- single Cs atom on freestanding pristine monolayer GaSe: HSE06+rVV10 on r²SCAN+rVV10 geometries (remark: the same calculation in r2SCAN+rVV10 missed its lab check; may not be converged) ETS (through-sheet penetration, free atom = 0) 3.16 eV
- the gas-phase dissociative ionization e⁻ + HNsBu2 → CH3CH2CH(CH3)NHC(CH3)CH2CH3⁺ + H + 2 e⁻, parent molecule: di-sec-butylamine: CCSD(T)//ωB97X-D3(BJ) thermochemical onset at 0 K 8.51 eV